DFT results

Experiment gives Cu2MgSiSe4 (Pmn21) a density of 4.676 g/cm³ (orthorhombic, single crystal, calculated from X-ray cell). r2SCAN+rVV10 predicts that orthorhombic Cu2MgSiSe4 (Pmn2_1, orthorhombic) has a volumetric mass density of 4.74 g/cm^3, an E_compound − E_competing phases of 22 meV atom⁻¹ and a cohesive energy of 3.84 eV/atom.
rev-vdW-DF2 gives hexagonal Sr2NiCu (P6_3/mmc, hexagonal) a volumetric mass density of 4.15 g/cm^3, an E_compound − E_competing phases of 15 meV atom⁻¹ and a density of states at the Fermi level of 0.82 per eV per atom.
Experimentally, LaIn3S6 (orthorhombic, Pbam) has a density of 4.1 g/cm³ (directly measured density). r²SCAN gives monoclinic LaIn3S6 (P2_1/m, monoclinic) a volumetric mass density of 4.96 g/cm^3, an E_compound − E_competing phases of 31 meV atom⁻¹ and a cohesive energy of 4.07 eV/atom.
As measured, CaMoO4 (scheelite, I41/a) has a density of 4.256 g/cm³ (298 K, X-ray diffraction). r²SCAN predicts that CaMoO4 (F-43m) has a volumetric mass density of 1.71 g/cm^3, an E_compound − E_competing phases of 183 meV atom⁻¹ and a cohesive energy of 5.75 eV/atom.
r2SCAN+rVV10 gives B10F12 (I41/a) a volumetric mass density of 2.15 g/cm^3, an E_compound − E_competing phases of 186 meV atom⁻¹ and a cohesive energy of 5.35 eV/atom.
r²SCAN predicts that ScSe5 (P-1) has a volumetric mass density of 4.29 g/cm^3, an E_compound − E_competing phases of 120 meV atom⁻¹ and a cohesive energy of 3.48 eV/atom.
r²SCAN gives monoclinic CaMg9Al3 (C2/m, monoclinic) a volumetric mass density of 1.97 g/cm^3, an E_compound − E_competing phases of 34 meV atom⁻¹, a cohesive energy of 2.23 eV/atom and a density of states at the Fermi level of 0.40 per eV per atom.
As measured, CoNb2O6 (Pbcn) has a density of 5.56 g/cm³. r²SCAN predicts that tetragonal cobalt niobate (P4_2/mnm, tetragonal) has a volumetric mass density of 5.52 g/cm^3, an E_compound − E_competing phases of 21 meV atom⁻¹ and a cohesive energy of 6.37 eV/atom.